DFT results

gaseous Al2(NHtBu)2Cl4 in the saturated vapor over solid Al2(NHtBu)2Cl4, molecular crystal, space group P21/c, 2 formula units per primitive cell, hypothetical packing copied from the Ga analogue by r2SCAN-D4//rev-vdW-DF2 (remark: the same calculation in rev-vdW-DF2 missed its lab check on differences between like compounds; melting and decomposition are ignored; this method overstates metal-organics' vapor pressures, on average over tenfold; a very soft mode may overstate the entropy and pressure) → mole fraction at the temperature giving a vapor pressure of 1 Torr 1
free-standing (111) slab of polar orthorhombic (Pca21) Hf$_{0.5}$Zr$_{0.5}$O$_{2}$ with 4 cation layers, c-axis polarization, plane-by-plane Hf/Zr alternation, 1 extra F⁻ on the + surface and as many F in place of O on the − surface per 45 Å² cell by HSE06 on r2SCAN+rVV10 geometries (remark: not checked against measurements; the k-mesh can miss a band edge) → electron affinity χ of the positively poled surface, referenced to the bulk conduction band minimum 2.70 eV, bulk-based EA of the negatively polarized surface 2.25 eV
clean GaN(0001)-2×2 with Ga adatoms, band of the symmetric stretch of H bonded to two Ga (mixed with the antisymmetric stretch of H bonded to two Ga; one mode per cell) at the reacting site after the step H2O(g) → OH* + H* (at an adatom and the nearest rest atom (bare Ga and bare Ga)), 1.0 nm² surface cell by r2SCAN+rVV10 (remark: the product may have lower forms) → participation of the named motion in the band 51 %
Mg-Ti co-doped wurtzite AlN with 16.7% Mg and 16.7% Ti on the cation sites, σ = 0, single SQS configuration, Al$_{32}$Mg$_{8}$Ti$_{8}$N$_{48}$ by r2SCAN+rVV10 → average Bader charge of Al 2.50 e, average Bader charge of Mg 1.70 e, average Bader charge of Ti 2.04 e, average Bader charge of N -2.29 e
isolated neutral Br–W atom pair, collision: head-on, energy: CM frame, electronic state: lowest found by scalar-relativistic CCSD(T) (remark: not checked against measurements; lacks spin-orbit coupling, which matters here) → apsis of the collision at 1 eV 1.866 Å, apsis of the collision at 3 eV 1.794 Å, apsis of the collision at 10 eV 1.641 Å, apsis of the collision at 30 eV 1.434 Å, apsis of the collision at 100 eV 1.167 Å
rock salt AlN with Mg on 16.7% of the cation sites and Hf on 16.7% of the cation sites, stress-free, one quasi-random Al32Mg8Hf8N48 cell by r2SCAN+rVV10 → CN_eff(N) 5.8, mean bond length at N sites 2.085 Å
Pd(111) (clean surface), Mo atom (in ClMoO2; bonded to 2 O and Cl, and to 2 Pd of the surface) of the adsorbed product of the step MoO2Cl2 → MoO2Cl* + Cl*, adsorbed at a surface density of 0.95 × 10¹⁴ per cm² by r2SCAN ΔSCF on r2SCAN+rVV10 geometries (remark: not checked against measurements; the product may have lower forms; less sure for a transition metal in a compound) → Mo 3d5/2 CLS (reference: Mo bonded to 2 O and 2 Cl in MoO$_{2}$Cl$_{2}$ gas, adsorbate-free surface WF added) -4.52 eV, initial-state contribution to the Mo 3d5/2 core-level shift relative to Mo bonded to 2 O and 2 Cl in gas-phase MoO$_{2}$Cl$_{2}$, after adding the work function of the adsorbate-free surface -1.08 eV, final-state (screening) part of the Mo 3d5/2 shift (relative to Mo bonded to 2 O and 2 Cl in gaseous MoO2Cl2, after adding the adsorbate-free surface's work function) -3.44 eV
rock-salt MgO, nitrogen at the oxygen position (N$_{O}$), energetically preferred configuration in each charge state by r2SCAN (remark: not checked against measurements) → relaxation volume in charge state -1 with the Fermi level at the valence band maximum 4.8 Å^3, defect relaxation volume in charge state -1 at E$_{F}$ = E$_{CBM}$ -5.0 Å^3, linear strain dependence of the formation energy under in-plane biaxial tension on (001), defect charge -1, Fermi level pinned at the valence band edge -70 meV/%, strain derivative of the defect formation energy under uniaxial tension along [110], charge state -1, Fermi level at the VBM -33 meV/%
gas-phase ion-pair formation e⁻ + SiI(OMe)2 → Si(OMe)2⁺ + I⁻ + e⁻ by r2SCAN-D4//ωB97X-D3(BJ) (remark: not checked against measurements) → thermochemical threshold E$_{th}$(0 K) 6.90 eV
amorphous HfO$_{2}$ with 6.7 OH groups/nm², F atom (bonded to Si) of intact adsorbed SiF4, adsorbed at a surface density of 0.84 × 10¹⁴ per cm² by PBEsol ΔSCF on r2SCAN+rVV10 geometries (remark: not checked against measurements; one small patch, and a learned potential made the glass) → F 1s CLS vs. Si-bonded F in gas-phase SiF$_{4}$ -4.70 eV
O-loss channel forming TeBr⁻ in DEA to gaseous TeOBr by B2GP-PLYP-D3(BJ)//ωB97X-D3(BJ) (remark: not checked against measurements) → thermochemical threshold E$_{th}$(0 K) 1.18 eV
bare, distorted (100) surface of cubic TaN, F atom (in C4F2; bonded to C; one of 2 alike) of reacted hexafluorobutadiene (split into C4F2 (on N and Ta) and 4 × F (on Ta)), adsorbed at a surface density of 0.65 × 10¹⁴ per cm² by r2SCAN+rVV10 (remark: the thin slab distorts; the surface is metastable, as it has a lower form; other products may be lower) → F–C bond length 1.34 Å, vertical position with respect to the top non-H surface atom prior to adsorption 3.0 Å
gaseous Bi(OtBu), name: (tert-butoxo)bismuth by r2SCAN-D4//ωB97X-D3(BJ) (remark: the singlet is spin-contaminated, so the true gap is probably about twice this) → S–T gap E$_{singlet}$ − E$_{triplet}$ (without ZPVE) 0.27 eV
adsorbed NH + adsorbed O → adsorbed OH + adsorbed N over Rh(211) by r2SCAN+rVV10//rev-vdW-DF2 (remark: not checked against measurements; the slab's lower magnetic state isn't used) → energy of reaction with all species adsorbed separately -0.35 eV
a-InGaO (In:Ga = 3:1), O atom (bonded to 4 In; 2.96 Å from the defect) at an O vacancy holding one H (charge +1; as H on metal; the missing O was bonded to 3 In; nearest metals In at 2.0 Å, In at 2.1 Å, In at 2.2 Å, In at 3.7 Å and In at 3.7 Å) by HSE06 on r2SCAN geometries (remark: such values missed their lab check; a learned potential made the glass) → ¹⁷O C_Q 3.43 MHz
(0001)-oriented α-Al$_{2}$O$_{3}$ with a hydroxylated surface (15.3 bridging OH sites/nm²), gain peak (mostly the O-H stretch of hydrogen-bonded OH bonded to two Al and Hf; the lower in wavenumber of 2 such) in the infrared difference spectrum (after less before, reacting groups only, field normal to the surface, 20 cm-1 line width) of the step O-HfCl3* + H2O → O-HfCl2(OH)* + HCl (earlier: HfCl4 binds at O-H and loses Cl as HCl), 1.4 nm² surface cell by r2SCAN+rVV10 (remark: such values missed their lab check in r2SCAN+rVV10; the product may have lower forms) → harmonic frequency ω 3383 1/cm
charge-compensated Ba-doped tetragonal HfO$_{2}$ (P42/nmc) with Ba on 3.12% of cation sites and vacancies on 1.56% of O sites, epitaxially strained to the (111) plane of the polar phase at 0% biaxial strain, in its own lowest-energy orientation, single Hf$_{31}$BaO$_{63}$ SQS by r2SCAN+rVV10 (remark: the tetragonal cell is distorted, and is tetragonal only on average) → cell volume normalized per cation site 33.19 Å^3, mean biaxial stress (tension positive) -0.7 GPa
surface step CH$_{2}$C(O)CCO* + O* → CHC(O)CCO* + OH* on the (211) face of iridium by harmonic transition-state theory on RPBE//rev-vdW-DF2 → log10 of the forward rate constant in site⁻¹ s⁻¹ at 200 °C and unit coverages -8.1, log10 of the forward rate constant in site⁻¹ s⁻¹ at 300 °C and unit coverages -4.5, log10 of the forward rate constant in site⁻¹ s⁻¹ at 400 °C and unit coverages -2.0, 300 °C reverse rate constant per site at unit coverages, log10(k/s⁻¹) -5.0
TiSi$_{2}$ [Cmcm], substrate-free layer, 0.9 nm thick, parallel to the (010) plane, 6 atomic planes, Si termination top and bottom, bulk-truncated d$_{12}$(Si–Ti) = 1.99 Å, 300 K, I ∥ [001] by r2SCAN (remark: not checked against measurements) → ballistic conductance per unit width at E − E$_{F}$ = -0.2 eV 11.1 G₀/nm, ballistic conductance per unit width at E − E$_{F}$ = -0.1 eV 10.9 G₀/nm, ballistic conductance per unit width at E − E$_{F}$ = +0.1 eV 8.06 G₀/nm, ballistic conductance per unit width at E − E$_{F}$ = +0.2 eV 7.23 G₀/nm
solid CH8BN (SMILES [BH3-][NH2+]C), molecular crystal, space group Pnma, 4 formula units per primitive cell by r2SCAN-D4//rev-vdW-DF2 (remark: the same calculation in rev-vdW-DF2 missed its lab check on differences between like compounds) → electronic sublimation energy (no vibrational corrections) 88.2 kJ mol⁻¹, sublimation enthalpy ΔH$_{sub}$ at 298 K 82.7 kJ mol⁻¹, D4 dispersion contribution to the static sublimation energy 18.7 kJ mol⁻¹
isolated neutral Sb–Lu atom pair, lowest state identified, spin-unrestricted SCF by scalar-relativistic PBE0 (remark: unlike r2SCAN's) → net unpaired electron count at an internuclear distance of 1.4 Å 0.00
ligand exchange reaction [Au(H$_{2}$O)$_{4}$]³⁺ + C$_{2}$H$_{3}$O$_{2}$⁻ → [Au(C$_{2}$H$_{4}$O$_{2}$)(OH)(H$_{2}$O)$_{2}$]²⁺ + H$_{2}$O in water, ligand, in any protonation state: acetate by ωB97M-V/C-PCM//B3LYP-D4 with no outer waters (remark: the same calculation in ωB97M-V/SMD missed its lab check) → decadic logarithm of the complexation constant at 25 °C 43.8
ligand-exchange equilibrium [WO$_{2}$F(OH)(H$_{2}$O)$_{2}$] + HF ⇌ [WO$_{2}$F$_{2}$(H$_{2}$O)$_{2}$] + H$_{2}$O in water by PBE0-D3(BJ)/SMD//B3LYP-D4 with 12 explicit outer waters (remark: not checked against measurements, and ωB97M-V/SMD's mean absolute error on binding constants is 1.8 log units) → log K$_{eq}$ at 25 °C 3.7
rutile TiO2 with 1 Sr for Ti and 2 Ta for Ti in 8 formula units, lowest arrangement found, stress-free, space group Cm, the ideal rutile cell's axes a ≤ b by LDA (remark: not checked against measurements; undoped rutile TiO2 comes out much too soft; includes local shifts around the defects) → polar displacement parallel to a averaged over titanium sites 0.041 Å, average Ti polar off-centering along b 0.041 Å, mean polar displacement Δ_Ti along c 0.011 Å